DFT results

When C4MoSi2Ta(11-20) [P3m1] (4.7 Å thick) is calculated with DFT-r2SCAN, the work function is 4.77 eV.

When the (11-20) surface of PdPtGe [P3m1] (6.1 Å film) is calculated with DFT-r2SCAN, the work function is 4.80 eV.